DFT results

Q: What does r2SCAN meta-GGA give for HfZrN2 (space group P-6m2)?
A: The formation energy is -1.88 eV/atom.

Task: estimate the DFT (PBE) result for zinc-blende GaP (biaxially strained by -0.8% in the (001) plane).
Answer: mean electron effective mass 0.31 m_e
In experiments on GaP (F-43m), the electron mass is 0.25 m_e (n-type, cyclotron mass, B along [100], pulsed-field cyclotron resonance).

Q: What does DFT (PBEsol) give for FeNbSb half-Heusler (remark: without LO-TO splitting)?
A: The highest zone-center phonon frequency is 271 cm-1.

Task: estimate the DFT (PBE) result for antiperovskite InLa3N (space group Pm-3m, no. 221).
Answer: density of states within about 0.2 eV of the Fermi level 0.498 states/eV per atom

Task: estimate the DFT (PBEsol) result for wurtzite CdS (space group P63mc).
Answer: mean electron effective mass 0.12 m_e
In the lab, it shows an electron mass of 0.21 m_e (hexagonal).

Q: What does RPBE give for fluorite-type PtGa2 (space group Fm-3m)?
A: The bulk modulus is 99 GPa.

Q: What does LDA (VWN) give for rock-salt LaP (space group Fm-3m, no. 225) (+1.5% [001] uniaxial strain, lateral dimensions fixed)?
A: The density of states within about 0.2 eV of the Fermi level is 0.092 states/eV per atom.

Q: What does LDA (VWN) give for Ru2GeSi (space group P4/mmm)?
A: The mean Fermi velocity is 8.879 10⁵ m/s.